Calculated properties

Compound  Symmetry  Case  Theory  Theoretical band gap E_g [eV]
Ga3AlBN5  No. 160  -  PBEsol  2.41
Si3H12AlN  R3m  -  r2SCAN+rVV10  4.76
ordered SnS0.2Se0.8  No. 87  -  PBEsol  0.00
In2AlN3  P3m1  -  r2SCAN  0.72
In3Al3PSb5  Pmm2  on the lattice of In3Ga3PSb5  LDA  0.00
pyrite-type SiN2  -  -1.2% biaxial strain in the (001) plane  HSE06  7.01
RuAgP  F-43m  -  PBEsol+DMFT  0.00
Y6WO12  No. 148  +2% uniaxial strain along [0001], other dimensions held  r2SCAN  3.49
Rh2PbAs  No. 26  on the lattice of Rh2GeAs  HSE12  0.00
C16H10ZnN4O2  P-1  -  PBE0  4.20
cobalt zirconium hexafluoride  No. 87  -  PBEsol  0.00
La2Y3ScS9  No. 156  -  M06-HF  6.79
Sr2Ag2CuO2Se2  No. 139  -  PBEsol  0.00
NaF5  No. 141  -  r2SCAN+D3(BJ)  1.33
Bi4SSe3Te2  R3m  -  HSE06+D3(BJ)  1.09
Mg5HgS4Se2  No. 156  -3% biaxial strain in the (11-20) plane  B1WC  2.14